Compound, System, Method, Remark, "E_vac(modified) − E_vac(unmodified), each relative to the potential deep in the slab [eV]"
rearranged configuration of clean monoclinic ZrO2(001) after HF adsorption at 8.4 molecules/nm², 1.07 nm² surface cell, RPBE//r²SCAN+rVV10, "a rebuilt layer, which a real surface needn't reach", -0.26
"GaN(0001), with three F for every four top Ga atoms, after replacing 3.8 N per nm² by 3 F each", 1.05 nm² cell, RPBE//r²SCAN+rVV10, "a rebuilt layer, which a real surface needn't reach; the polar slab has an unscreened field", -0.02
"rearranged fluorinated (0001) surface of hexagonal La2O3, with F, after O → 2 F exchange at 2.5 O per nm²", 1.20 nm² surface cell, rev-vdW-DF2//r²SCAN+rVV10, "a rebuilt layer, which a real surface needn't reach", 0.17
"SrO-terminated tetragonal SrTiO3(001), initially clean, with 7.4 HBr nm⁻² adsorbed", 1.21 nm² surface cell, RPBE//r²SCAN+rVV10, "a rebuilt layer, which a real surface needn't reach", 3.80
"reconstructed α-cristobalite SiO2(101) with NH2, after adsorbing 0.6 HCl per nm²", 1.63 nm² surface cell, r²SCAN+rVV10, "the surface is metastable, as it has a lower form", 1.00